Computed values

wurtzite Al0.67Sc0.33N with Ga on 8.33% of the cation sites, (0001) film at +3% biaxial strain, one quasi-random Al28Sc16Ga4N48 cell
functional: DFT-LDA
remark: not checked against measurements
longitudinal sound speed along c at open circuit: 7.90 km/s

wurtzite GaN with Mg on 8.33% of the cation sites and Si on 8.33% of the cation sites, stress-free, one quasi-random Ga40Mg4Si4N48 cell
functional: DFT (PBEsol)
remark: not checked against measurements
longitudinal sound speed along c at open circuit: 8.06 km/s

wurtzite Al0.75Sc0.25N alloyed with Gd at 12.5% of the cation sites, no applied stress, one SQS realization with cell contents Al30Sc12Gd6N48
functional: HSE06 hybrid DFT
longitudinal sound speed along c at open circuit: 7.79 km/s

wurtzite Ga0.75Sc0.25N alloyed with B at 8.33% of the cation sites, no applied stress, one SQS realization with cell contents Ga32Sc12B4N48
functional: DFT-LDA
remark: not checked against measurements
longitudinal sound speed along c at open circuit: 7.41 km/s

Ga0.75Sc0.25N (wurtzite), O content 6.25% of anion sites, compensating cation vacancies 2.08% of cation sites, no applied stress, one SQS realization with cell contents Ga35Sc12N45O3
functional: HSE06 hybrid DFT
remark: not checked against measurements
longitudinal sound speed along c at open circuit: 7.24 km/s

wurtzite GaN co-doped with Zn (16.7% of cation sites) and Ti (16.7% of cation sites), (0001) film, -2% epitaxial strain, one Ga32Zn8Ti8N48 SQS supercell
functional: r2SCAN meta-GGA
remark: not checked against measurements
longitudinal sound speed along c at open circuit: 7.91 km/s

wurtzite-phase AlN in which phosphorus occupies 4.17% of the anion positions, Al48P2N46 supercell, zero stress
functional: DFT (PBEsol)
longitudinal sound speed along c at open circuit: 10.73 km/s

wurtzite GaN co-doped with Mg (25% of cation sites) and Si (25% of cation sites), no applied stress, one SQS realization with cell contents Ga24Mg12Si12N48
functional: HSE06 hybrid DFT
remark: not checked against measurements
longitudinal sound speed along c at open circuit: 8.79 km/s

wurtzite GaN co-doped with Mg (8.33% of cation sites) and Ta (4.17% of cation sites), no applied stress, one SQS realization with cell contents Ga42Mg4Ta2N48
functional: DFT-LDA
remark: not checked against measurements
longitudinal sound speed along c at open circuit: 7.67 km/s

wurtzite AlN alloyed with La at 33.3% of the cation sites, (0001) film, +3% epitaxial strain, one Al32La16N48 SQS supercell
functional: r²SCAN+rVV10
remark: not checked against measurements
longitudinal sound speed along c at open circuit: 7.03 km/s

wurtzite GaN, stress-free
functional: DFT (PBEsol)
remark: not checked against measurements
longitudinal sound speed along c at open circuit: 7.96 km/s

wurtzite AlN with Li on 4.17% of the cation sites and Si on 8.33% of the cation sites, stress-free, one quasi-random Al42Si4Li2N48 cell
functional: DFT-LDA
longitudinal sound speed along c at open circuit: 10.89 km/s